* trigonal ordered Ga0.5Al0.5As0.5Sb0.5 (space group P3m1): MS2 atomic volume 25.7 Å^3/atom